{"formula": "monoclinic hafnium oxide", "sg": "P21/c", "case": "hydrogen-oxygen pair (H_{i}–O_{i}), charge +1, on the O site with 3 Hf at 2.04 to 2.14 Å", "xc": "r²SCAN", "remark": "such values missed their lab check", "initial-state O 1s binding-energy shift from the perfect crystal (one atom 3.2 Å from the defect's centre) [eV]": 0.13, "initial-state O 1s binding-energy shift from the perfect crystal (one atom 3.5 Å from the defect's centre) [eV]": 0.28, "initial-state O 1s binding-energy shift from the perfect crystal (one atom 3.8 Å from the defect's centre) [eV]": 0.20, "initial-state O 1s binding-energy shift from the perfect crystal (one atom 3.9 Å from the defect's centre) [eV]": 0.02, "initial-state O 1s binding-energy shift from the perfect crystal (one atom 4.3 Å from the defect's centre) [eV]": 0.36}
{"formula": "alpha-quartz silica", "sg": "P3221", "case": "oxygen-oxygen pair (O_{i}–O_{i}), charge -2", "xc": "r²SCAN", "remark": "such values missed their lab check", "initial-state O 1s binding-energy shift from the perfect crystal (one atom 1.1 Å from the defect's centre) [eV]": -2.46, "initial-state O 1s binding-energy shift from the perfect crystal (one atom 1.3 Å from the defect's centre) [eV]": -2.11, "initial-state O 1s binding-energy shift from the perfect crystal (one atom 1.4 Å from the defect's centre) [eV]": -2.62, "initial-state O 1s binding-energy shift from the perfect crystal (one atom 2.5 Å from the defect's centre) [eV]": -2.50, "initial-state O 1s binding-energy shift from the perfect crystal (one atom 2.6 Å from the defect's centre) [eV]": -1.56, "initial-state O 1s binding-energy shift from the perfect crystal (one atom 2.7 Å from the defect's centre) [eV]": -2.27}
{"formula": "monoclinic IGZO", "sg": "P2/m", "case": "fluorine-hydrogen pair (F_{i}–H_{i}), Ga and Zn ordered in rows, charge 0", "xc": "r²SCAN", "remark": "such values missed their lab check", "initial-state O 1s binding-energy shift from the perfect crystal (one atom 3.0 Å from the defect's centre, the highest in value of 3 sorts there) [eV]": 0.08, "initial-state O 1s binding-energy shift from the perfect crystal (one atom 3.3 Å from the defect's centre) [eV]": -0.02, "initial-state O 1s binding-energy shift from the perfect crystal (one atom 3.4 Å from the defect's centre) [eV]": 0.05, "initial-state O 1s binding-energy shift from the perfect crystal (one atom 5.1 Å from the defect's centre) [eV]": -0.45, "initial-state O 1s binding-energy shift from the perfect crystal (one atom 5.3 Å from the defect's centre) [eV]": -0.38}
{"formula": "β-gallium oxide", "case": "carbon interstitial, charge +2", "xc": "r²SCAN", "remark": "such values missed their lab check", "initial-state O 1s binding-energy shift from the perfect crystal (one atom 1.3 Å from the defect's centre, the lower in value of 2 sorts there) [eV]": 2.50, "initial-state O 1s binding-energy shift from the perfect crystal (one atom 1.3 Å from the defect's centre, the higher in value of 2 sorts there) [eV]": 3.04, "initial-state O 1s binding-energy shift from the perfect crystal (one atom 2.6 Å from the defect's centre, the lower in value of 2 sorts there) [eV]": 0.65, "initial-state O 1s binding-energy shift from the perfect crystal (one atom 2.6 Å from the defect's centre, the higher in value of 2 sorts there) [eV]": 0.78, "initial-state O 1s binding-energy shift from the perfect crystal (one atom 2.8 Å from the defect's centre) [eV]": 0.64, "initial-state O 1s binding-energy shift from the perfect crystal (one atom 2.9 Å from the defect's centre) [eV]": 0.65}
{"formula": "corundum (alumina)", "case": "nitrogen-vacancy pair (N_{O}–V_{O}), charge -1", "xc": "r²SCAN", "remark": "such values missed their lab check", "initial-state O 1s binding-energy shift from the perfect crystal (one atom 3.5 Å from the defect's centre) [eV]": -0.35, "initial-state O 1s binding-energy shift from the perfect crystal (one atom 3.6 Å from the defect's centre) [eV]": -0.34, "initial-state O 1s binding-energy shift from the perfect crystal (one atom 4.0 Å from the defect's centre) [eV]": -0.53}
{"formula": "c-indium oxide", "case": "substitutional lead impurity at the indium site, charge +1, on the In site with 6 O at 2.13 to 2.23 Å", "xc": "r²SCAN", "remark": "such values missed their lab check", "initial-state O 1s binding-energy shift from the perfect crystal (mean over 2 atoms 2.1 Å from the defect's centre) [eV]": 0.85, "initial-state O 1s binding-energy shift from the perfect crystal (mean over 4 atoms 2.2 Å from the defect's centre) [eV]": 0.80, "initial-state O 1s binding-energy shift from the perfect crystal (mean over 2 atoms 3.8 Å from the defect's centre) [eV]": 0.35}
{"formula": "HfZrO4", "sg": "Pc", "case": "vacancy of O, polar orthorhombic phase, Hf and Zr in alternate (001) planes, charge -2, on the O site with 2 Hf at 2.13 to 2.25 Å and 2 Zr at 2.13 to 2.26 Å", "xc": "r²SCAN", "remark": "such values missed their lab check", "initial-state O 1s binding-energy shift from the perfect crystal (one atom 2.4 Å from the defect's centre) [eV]": -0.25, "initial-state O 1s binding-energy shift from the perfect crystal (one atom 2.5 Å from the defect's centre) [eV]": -0.09, "initial-state O 1s binding-energy shift from the perfect crystal (one atom 2.6 Å from the defect's centre) [eV]": -0.25, "initial-state O 1s binding-energy shift from the perfect crystal (one atom 2.7 Å from the defect's centre, the lower in value of 2 sorts there) [eV]": -0.36, "initial-state O 1s binding-energy shift from the perfect crystal (one atom 2.7 Å from the defect's centre, the higher in value of 2 sorts there) [eV]": -0.21, "initial-state O 1s binding-energy shift from the perfect crystal (one atom 2.8 Å from the defect's centre) [eV]": -0.30}
{"formula": "baddeleyite (zirconia)", "case": "substitutional tin impurity at the zirconium site, charge 0", "xc": "r²SCAN", "remark": "such values missed their lab check", "initial-state O 1s binding-energy shift from the perfect crystal (one atom 2.0 Å from the defect's centre) [eV]": 0.09, "initial-state O 1s binding-energy shift from the perfect crystal (one atom 2.1 Å from the defect's centre, the 3rd highest in value of 3 sorts there) [eV]": 0.00, "initial-state O 1s binding-energy shift from the perfect crystal (mean over 2 atoms 2.1 Å from the defect's centre, the 2nd highest in value of 3 sorts there) [eV]": 0.07, "initial-state O 1s binding-energy shift from the perfect crystal (one atom 2.1 Å from the defect's centre, the highest in value of 3 sorts there) [eV]": 0.20, "initial-state O 1s binding-energy shift from the perfect crystal (one atom 2.2 Å from the defect's centre) [eV]": 0.11, "initial-state O 1s binding-energy shift from the perfect crystal (one atom 2.4 Å from the defect's centre) [eV]": -0.24}
{"formula": "wurtzite zinc oxide", "case": "silver-sulfur pair (Ag_{Zn}–S_{O}), charge +3", "xc": "r²SCAN", "remark": "such values missed their lab check", "initial-state O 1s binding-energy shift from the perfect crystal (one atom 2.2 Å from the defect's centre) [eV]": 3.07, "initial-state O 1s binding-energy shift from the perfect crystal (one atom 2.3 Å from the defect's centre) [eV]": 2.94, "initial-state O 1s binding-energy shift from the perfect crystal (one atom 2.7 Å from the defect's centre) [eV]": 0.36, "initial-state O 1s binding-energy shift from the perfect crystal (one atom 3.1 Å from the defect's centre) [eV]": 1.40, "initial-state O 1s binding-energy shift from the perfect crystal (one atom 3.4 Å from the defect's centre) [eV]": 1.56, "initial-state O 1s binding-energy shift from the perfect crystal (one atom 3.9 Å from the defect's centre) [eV]": 1.29}